Na₂SbBr₅ in P1̄, (011) facet / r2SCAN+rVV10 / E_surf 0.17 J/m²
SrLiAsO₄ in P31c, (101̄1) facet / DFT-r2SCAN / E_surf 0.72 J/m²
Sn4As in R-3m, (01-12) surface / DFT-r2SCAN (remark: perhaps lowered by a distortion) / E_surf 0.43 J/m²
TlAgZn2As2S6 in I222, (010) surface / DFT-r2SCAN / E_surf 0.44 J/m²
Al₃Y₃La₃LiSe₁₄ in P1, (001) facet / r2SCAN+rVV10 / E_surf 0.66 J/m²
Bi₂AlRh₃ in P6̄2m, (213̄1) facet / r2SCAN+rVV10 / E_surf 1.01 J/m²
NbSc₂B₅ in Pmma, (112) facet / DFT-r2SCAN / E_surf 2.76 J/m²
PtRaH₃ in C2/c, (221̄) facet / r2SCAN+rVV10 / E_surf 0.46 J/m²
ZnCdSiAs₂S in Cmc2₁, (010) facet / DFT-r2SCAN / E_surf 0.40 J/m²
TlGe₂Te₃ in Imm2, (101) facet / DFT-r2SCAN / E_surf 0.15 J/m²
Pb4La4Ti7O24 in P3, (0001) surface / DFT-r2SCAN / E_surf 0.95 J/m²
Li2MgGa in P4/nmm, (112) surface / DFT-r2SCAN / E_surf 0.84 J/m²
Re₂CrMgLi₂B₆P₁₂ in Cm, (130) facet, NM calculation / DFT-r2SCAN (remark: may be polar) / E_surf 1.81 J/m²
Ga₂La₂PbBaO₈ in P1̄, (001) facet / DFT-r2SCAN / E_surf 0.87 J/m²
MgSi₁₀C₁₀ in P3m1, (0001) facet / DFT-r2SCAN / E_surf 1.11 J/m²
4H-Ge, (112̄3) facet / DFT-r2SCAN / E_surf 1.18 J/m² [experimental value: Ge (Fd-3m): surface energy 1.06 J/m² ({111} implied)]
SrTl₂Te₂ in P4/nmm, (001) facet / r2SCAN+rVV10 / E_surf 0.30 J/m²
PtGa5 in I4/mcm, (310) surface / DFT-r2SCAN / E_surf 0.80 J/m²
In2TiS5 in P-1, (001) surface / r2SCAN+rVV10 / E_surf 0.38 J/m²
Pb₂GeTa₄O₁₃ in P1, (100) facet / DFT-r2SCAN / E_surf 0.91 J/m²
SiC in P42/mnm, (100) surface / DFT-r2SCAN / E_surf 1.87 J/m² [experimental value: SiC (phase not stated): mean surface energy 2.8 J/m² (ceramic)]
Pd7Zn3 in P4/mmm, (103) surface / DFT (LDA) / E_surf 1.96 J/m²
HBO2 in Cc, (010) surface / DFT-r2SCAN / E_surf 0.17 J/m²
AlScTeO₆ in P312, (21̄1̄2) facet / DFT-r2SCAN / E_surf 1.45 J/m²
PbBa₆O₈ in Fm3̄m, (210) facet / DFT-r2SCAN / E_surf 0.61 J/m²
Ni₅SbTe₂ in I4/mmm, (001) facet, NM calculation / r2SCAN+rVV10 / E_surf 0.25 J/m²
L12 AlCu₃, (110) facet / DFT-r2SCAN / E_surf 1.73 J/m²
Fe₃Si in Pm3̄n, (210) facet / DFT-r2SCAN / E_surf 2.22 J/m²
Cu4Te5Se in Pmmn, (201) surface / DFT-r2SCAN / E_surf 0.27 J/m²
AgCuLi₄Sb₂ in Pmma, (100) facet / r2SCAN+rVV10 / E_surf 0.47 J/m²
GeTe₂ in I4₁/acd, (112) facet / DFT-r2SCAN / E_surf 0.18 J/m²
AlKO₂ in Pbca, (011) facet / r2SCAN+rVV10 / E_surf 1.34 J/m²